Calculated properties

ωB97M-V//r²SCAN+rVV10 with a CCSD(T) cluster correction predicts that the etch step (*CH2)2(*O)SiF + H(g) → (*CH2)(*O)SiHF + *CH2• (H• breaking the Si-C back bond, from the Si side; CH2 in place of two of the site's O neighbours) on hydroxylated (101) surface of α-cristobalite SiO2 with 4.9 single silanol groups nm⁻² (A = 1.63 nm² per surface cell) (remark: this method missed its lab check on barriers; semilocal DFT tends to lower or remove radicals' barriers) has an activation energy from the adsorbed state of 0.86 eV.
r²SCAN+rVV10 predicts that single V atom on freestanding 1T-TiS2 monolayer with two S vacancies at nearest sites on opposite faces (remark: not checked against measurements; the empty opening is metastable; assumes that the spin changes freely; a lower state that displaces an atom of the sheet isn't counted) has a trans-sheet penetration energy barrier measured from the deepest adsorption or binding site of 1.24 eV.
RPBE//rev-vdW-DF2 gives the reaction Ir(EtCp)* → Ir* + (EtCp)* on Ir(100) (remark: this method puts whole depositions too far uphill) a ΔE_rxn (species adsorbed separately) of 0.51 eV.
DFT (r2SCAN) gives an O atom (bonded to 1 In and 2 Ga; 3.09 Å from the defect) at interstitial H (charge -1; as a hydroxyl; nearest metals Ga at 2.6 Å, Ga at 2.7 Å, Ga at 2.8 Å, Ga at 2.9 Å and Ga at 3.0 Å) in amorphous indium gallium oxide with an atomic In:Ga ratio of 1:5 (remark: such values missed their lab check; a learned potential made the glass; metals trap two of the electrons, and in HSE06 such forms are almost never as stable as charge +1; includes a lasting rearrangement of the glass) a C_Q(¹⁷O) of 5.61 MHz and an electric field gradient asymmetry parameter of 0.38.
HSE06 on r²SCAN geometries predicts that an O atom (neighbours Ga at 1.85 Å (which has 4 O), In at 2.19 Å (6 O), In at 2.43 Å (5 O), In at 2.50 Å (6 O); 2.85 Å from the defect) at interstitial H (charge -1; as H on metal; nearest metals In at 1.7 Å, In at 3.0 Å, Ga at 3.1 Å, Ga at 3.3 Å and Ga at 3.6 Å) in amorphous In-Ga-Zn oxide (In:Ga:Zn = 2:3:1) (remark: such values missed their lab check; a learned potential made the glass; usually not the lowest form at this charge) has a C_Q(¹⁷O) of 3.55 MHz and an electric field gradient asymmetry parameter of 0.65.
r²SCAN+rVV10 predicts that a polar o-phase (Pca21) ZrO2 (011) film with 8 layers of metal ions and vacuum on both sides (unpassivated film, in-plane lattice biaxially strained by -3%, c is the polar axis) (remark: not checked against measurements; it may have no barrier to the lower form; only metastable) has a layer-resolved ECoN, cation layer 7 from the positive (P+) polar surface of 6.3 and a layer-resolved ECoN, cation layer 8 from the positive (P+) polar surface of 5.3.
hybrid DFT (HSE06) gives N_O in rutile GeO2 (P42/mnm) (spin magnetic moments of 1 and 0 μB in charge states 0 and -1, respectively) an E(0/-) - E_VBM of 2.23 eV and an E_CBM - E(0/-) of 1.54 eV.
r²SCAN+rVV10 gives Re_2/CoSi2(111) (bare, Si-Co-Si-terminated) (most stable configuration found, no reaction with the surface) (remark: this method missed its lab check; rests on an intact structure that is metastable against reacting with the surface) a per-atom dissociation energy of the supported cluster into isolated adatoms of -1.90 eV, a detachment energy of one atom to an isolated adatom of -3.80 eV, a ΔE per atom relative to bulk metal of 2.38 eV and a cohesive energy per atom of the adsorbed cluster, including its bonding to the surface, vs. free atoms (positive = bound) of 5.58 eV.
DFT (r2SCAN) gives an O3≡Si• dangling bond near the SiO2/Si0.75Ge0.25(001) interface, with the Si0.75Ge0.25 pseudomorphically strained to Si (3.6 Å into the amorphous SiO2 from interface 2, total charge 0, reaction: Si• + H2O → Si-OH + H) (remark: one path at one site in one model; the bonds that change differ from those named; the released atom ends up bonded, not free; more than one step, with one saddle converged; not checked against measurements) a reverse energy barrier of 1.94 eV.
scalar-relativistic r²SCAN predicts that an isolated pair of neutral Os and Tl atoms (lowest electronic state found, relative to the separate atoms) (remark: not checked against measurements; lacks spin-orbit coupling, which matters here) has an interaction energy at a separation of 1.2 Å of 145.5 eV, an interaction energy at a separation of 1.3 Å of 95.10 eV, an interaction energy at a separation of 1.4 Å of 62.27 eV, an interaction energy at a separation of 1.5 Å of 40.76 eV, an interaction energy at a separation of 1.6 Å of 26.25 eV and an interaction energy at a separation of 1.8 Å of 10.15 eV.
TASK gives an O vacancy with added 2 H near the interface of Al2O3 on cation-terminated In0.5Ga0.5As(001) (0.1 Å into the In0.5Ga0.5As from interface 1, the upper cation-terminated (001) face of In0.5Ga0.5As against Al2O3) (remark: one site in one model; one charge is only metastable; the same calculation in HSE06 missed its lab check) an E(+1/0) − EV, with EV of In0.5Ga0.5As of -0.18 eV.
RPBE-D3(0) on r²SCAN+rVV10 geometries gives a single CH4 molecule on freestanding single-layer 1H-MoS2 with a one-ring pore removing three Mo and three S columns (chemisorbed) (remark: one such state, which may not be the lowest) a largest antiparallel atomic moment, magnitude in the PAW sphere of 0.28 μB and a largest absolute atomic moment inside the PAW augmentation sphere of 0.28 μB.
rev-vdW-DF2 predicts that the reaction Ti(CH3)2* → Ti(CH2)(CH3)* + H* on Si/Ti-terminated C54-TiSi2(131) (axes a < b < c) (remark: this method puts whole depositions too far uphill) has a ΔE_rxn (species adsorbed separately) of 0.57 eV.
PBEsol on rescaled r²SCAN geometries predicts that an unsupported (10-10) film with a thickness of 0.79 nm, made of hexagonal NbSi2 (P6222) (11-layer slab, Si-terminated on both sides, outermost Si–Si interlayer spacing 0.66 Å before relaxation) has a density of states at the Fermi level of 0.466 states/(eV atom).
r²SCAN on HSE06 geometries gives Mn_Ga-Mg_Ga in hexagonal GaN (charge -1, spin 2, about Cs symmetry, nucleus: Mn with 4 N at 1.89 to 2.02 Å, part of the defect and with the most spin) a Voronoi spin population of the atom of 3.708 electrons.
r²SCAN+rVV10//rev-vdW-DF2 predicts that CH3CH2CH2* dissociation to CH3CH2CH* and H* on Mo/Si-terminated t-MoSi2(110) (remark: the same calculation in rev-vdW-DF2 missed its lab check) has a transition-state energy relative to the adsorbed reactant of 0.66 eV.
DFT (r2SCAN) gives an O atom (bonded to 4 In; 2.86 Å from the defect) at interstitial H (charge +1; as a hydroxyl; nearest metals In at 2.5 Å, In at 2.7 Å, In at 2.9 Å, In at 3.2 Å and In at 3.3 Å) in amorphous indium gallium oxide with an atomic In:Ga ratio of 3:1 (remark: not checked against measurements; a learned potential made the glass; without the cell's charged background, about 0.2 eV higher per unit of positive charge; with the core hole its sign may differ) an O 1s binding energy shift without final-state effects, relative to the O average in the defect-free film of 0.29 eV and an O 1s binding energy shift in the initial-state approximation, relative to the same atom without the defect of 0.01 eV.
DFT (r2SCAN) gives an O atom (bonded to 2 Ga and 1 Zn; 3.94 Å from the defect) at interstitial H (charge +1; as a hydroxyl; nearest metals Ga at 2.5 Å, Ga at 2.5 Å, Ga at 2.8 Å, Zn at 3.1 Å and Zn at 3.3 Å) in amorphous Ga-Zn oxide (Ga:Zn = 5:1) (remark: such values missed their lab check; a learned potential made the glass) a C_Q(¹⁷O) of 6.58 MHz and an electric field gradient asymmetry parameter of 0.24.
HSE06 on r²SCAN+rVV10 geometries predicts that a HfSSe (S-Hf-Se from the bottom) on GaSe bilayer in AbbA BaC stacking (stacking sequence read from the bottom up, capital letters denote anions, lattice-matched by strain) (remark: not checked against measurements) has a valence band edge vs. the vacuum level above the top surface (at 0.17 of the way along Γ→K) of -6.334 eV, a fraction of the VBM state localized on layer 1 from the bottom of 88 %, a fraction of the VBM state localized on layer 2 from the bottom of 12 %, a conduction band minimum at M relative to the top vacuum level of -4.826 eV, a layer 1 character of the conduction-band minimum (bottom layer = 1) of 1 % and a layer 2 character of the conduction-band minimum (bottom layer = 1) of 99 %.
DFT (r2SCAN) predicts that O_i-O_i in o-HfO2 (Pca21) (charge -4, at a 3-fold site of O, C1 symmetry, atom: the defect's O with the longer distance to its nearest Hf, with 3 Hf and 4 O as neighbours) has an Einstein frequency along the stiffest axis (all other atoms fixed) of 712 cm⁻¹, an Einstein wavenumber along the intermediate principal axis (all other atoms fixed) of 530 cm⁻¹ and a single-atom vibrational frequency in the softest direction with all other atoms frozen of 365 cm⁻¹.
r²SCAN on r²SCAN+rVV10 geometries gives an F atom (in F5W; bonded to W; accepting 2 H bonds from O; one of 4 alike) of the adsorbed product of the step O-H* + WF6 → O-WF5* + HF on a-Al2O3 with OH coverage of 7.2 nm⁻² (at a coverage of 0.90/nm²) (remark: one small patch, and a learned potential made the glass; the surface is metastable, as it has a lower form; the product may have lower forms) an initial-state Bader charge of F (no core hole) of -0.67 e, a q_Bader(F) with the core hole (hole charge included) of 0.02 e, an adsorbate Bader electron gain in the core-hole state (overstates charge transfer) of 0.15 and a range (max − min) of F 1s shifts over like atoms in the initial-state approximation of 0.36 eV.
r²SCAN-D4//rev-vdW-DF2 predicts that solid Ti(C12H28N2Si2)2 (C12H28N2Si2 has SMILES C[Si](C)(C)[N-]C1CCCCC1[N-][Si](C)(C)C) (molecular crystal, s.g. P31, 3 f.u. per primitive cell, hypothetical, zirconium-analogue packing) (remark: the same calculation in rev-vdW-DF2 missed its lab check on differences between like compounds) has an energy of sublimation in the static-lattice approximation of 123.9 kJ/mol, a latent heat of sublimation at 298 K, estimated by subtracting 2RT from the static energy of 119.0 kJ/mol and a D4 dispersion contribution to the static sublimation energy of 97.1 kJ/mol.
PBEsol on r²SCAN geometries predicts that Os_C in trigonal W2C (P-31m) (most stable of the symmetry-inequivalent sites) (remark: not checked against measurements) has an Os impurity formation energy, referenced to bulk Os and diamond of 5.39 eV.
hybrid DFT (HSE06) gives Mg_Al-Hf_Al in 2H-AlN (ground-state structure at each charge state q) (remark: not checked against measurements) a defect relaxation volume for q = 0 of 12.1 Å3, a strain derivative of the formation energy in charge state 0 under tensile biaxial strain in the (001) plane of -334 meV/%, a rate of change of the formation energy with uniaxial-stress tensile strain along [100], q = 0, lowest value over orientations of -127 meV/% and a highest slope of formation energy vs. tensile strain among defect orientations, uniaxial stress along [100], charge 0 of -115 meV/%.